Calculated properties

PtIn2 [Fm-3m], (311) surface, 7.7 Å film / GGA-PBEsol / electron work function 4.42 eV
ordered AgBr₀.₅Cl₁.₅ [#6], two-dimensional crystal, 5-layer-thick film / r2SCAN+D4 (remark: doubtful) / electron work function 7.02 eV
Ge₂SnTe₄ (110) surface [#12], film thickness 3.9 Å / r²SCAN (remark: doubtful) / electron work function 4.67 eV
ScAgGe (112̄0) surface [#187], film thickness 10.8 Å / HSE / electron work function 4.22 eV
BaPdP (112̄0) surface [#194], film thickness 10.4 Å / GGA-PBEsol / electron work function 3.25 eV
UBi₂ (100) surface [#129], film thickness 4.4 Å / PBEsol+SOC (remark: not the ground state; doubtful: the cells may differ in a second way, such as a distortion that only some of them made, so their differences needn't come from the stated change) / electron work function 4.40 eV
SrPd4Bi2, (001) film, about 11 Å thick (on the ordered crystal's own axes) / HSE / electron work function 3.92 eV
Ba₂AgSi (112̄0) surface [#160], film thickness 4.6 Å / r²SCAN / electron work function 2.44 eV
RhAu8 [I4/mmm], (001) surface, 4.1 Å film / GGA-PBEsol / electron work function 5.51 eV
ScCo₄Sn₂Ge₄ (001) surface [#121], film thickness 12.4 Å / r2SCAN+rVV10 / electron work function 5.00 eV
VAu₃ (100) surface [#129], film thickness 9.3 Å / r2SCAN+SOC / electron work function 4.73 eV
HfSbS₄, P_{S} (next to 2 Hf and 1 Sb) in a sheet, substitution level 1/24 / HSE / electron work function 6.00 eV